Task: estimate the detailed balance with unit sticking on rev-vdW-DF2 result for the BH2Br/Mo(110) adsorption system (remark: this method missed its lab check on binding energies; some starts fell apart, so it may be short-lived).
Answer: log10(k_des/s⁻¹) at 200 °C -13.8, log10(k_des/s⁻¹) at 300 °C -8.4 and log10(k_des/s⁻¹) at 400 °C -4.7

Q: What does detailed balance with unit sticking on r2SCAN+rVV10//rev-vdW-DF2 give for cyclo[C(CH(CH3)2)CH2CH2C(CH3)CHCH](ads) on Ru(0001) (remark: the same calculation in rev-vdW-DF2 missed its lab check on binding energies)?
A: The log10(k_des/s⁻¹) at 200 °C is -13.3, the log10(k_des/s⁻¹) at 300 °C is -7.6 and the log10(k_des/s⁻¹) at 400 °C is -3.7.

Q: What does detailed balance with unit sticking on rev-vdW-DF2 give for SiCl3F adsorbed on C49 TiSi2(021) with Si termination (a < c < b setting) (remark: this method missed its lab check on binding energies)?
A: The log10(k_des/s⁻¹) at 200 °C is 13.1, the log10(k_des/s⁻¹) at 300 °C is 13.5 and the log10(k_des/s⁻¹) at 400 °C is 13.8.

Task: estimate the detailed balance with unit sticking on optB88-vdW//rev-vdW-DF2 result for the MoF6 adsorbate on a Mo/Si-terminated (110) slab of tetragonal MoSi2 (remark: the same calculation in rev-vdW-DF2 missed its lab check on binding energies).
Answer: log10(k_des/s⁻¹) at 200 °C -7.5, log10(k_des/s⁻¹) at 300 °C -3.6 and log10(k_des/s⁻¹) at 400 °C -0.9